DFT results

## a-InGaZnO4, O atom (bonded to 2 In and 2 Zn; 3.26 Å from the defect) at an O vacancy holding one H (charge -1; as H on metal; the missing O was bonded to 3 In and 1 Zn; nearest metals Zn at 1.5 Å, Zn at 1.7 Å, Zn at 1.8 Å, Zn at 2.4 Å and Zn at 3.2 Å)
r2SCAN meta-GGA results
remark: not checked against measurements; a learned potential made the glass; metals trap two of the electrons, and in HSE06 such forms are almost never as stable as charge +1; includes a lasting rearrangement of the glass; without the cell's charged background, about 0.2 eV higher per unit of positive charge; with the core hole its sign may differ
O 1s BE shift (initial state only) vs. mean O BE of the defect-free film: -0.32 eV
O 1s binding energy shift without final-state effects, relative to the same atom in the absence of the defect: -0.23 eV

## α-quartz silicon(IV) oxide, Cu_i center, charge 0, spin 1/2, about C2 symmetry, nucleus: O with 2 Si at 1.60 to 1.64 Å, 3.56 Å from the atom with the most spin, mean of 2 alike
DD-PBE0 on HSE06 geometries results
remark: this charge is never the stable one
Fermi contact hyperfine coupling a_iso of ¹⁷O: -10.1 MHz
¹⁷O anisotropic hfi parameter (A∥ − a)/2: -1.71 MHz
nuclear quadrupole coupling constant of ¹⁷O: -5.56 MHz
N↑ − N↓ in the atom's Voronoi cell: 0.011 electrons

## bond-breaking step RuOF* → RuO* + F* on iodine-precovered ruthenium (0001), 5.9 I nm⁻², supercell area of 1.02 nm²
optB88-vdW//rev-vdW-DF2 results
remark: this method puts whole depositions too far uphill
ΔE_rxn (species adsorbed separately): -0.37 eV

## substrate-free HfO2 film 8 cation layers thick, cut parallel to the (-101) plane of the monoclinic P21/c crystal, NH-for-O exchange at a coverage of 1 per 35 Å² on each surface
HSE06 on r2SCAN+rVV10 geometries results
remark: not checked against measurements; sensitive to the arrangement of H; the k-mesh can miss a band edge
mean ionization potential (IP) of the top and bottom surfaces: 6.20 eV
χ (mean of both faces): 1.47 eV
calculated energy gap (counting any surface states): 4.72 eV

## Si(100)-(2×1), with one Cl on each dimer atom, etch step (*Si)SiCl3 → *SiCl + SiCl2(g) (SiCl2 leaving; once the site has reacted with 2 Cl2; Ge in place of one of the site's Si neighbours), 1.18 nm² cell
rev-vdW-DF2//r2SCAN+rVV10 results
remark: not checked against measurements; includes the strain of a crowded layer
reaction energy (to separated products), optimal site found: 0.53 eV
energy of reaction to the adsorbed products, desorption energy not included: 0.43 eV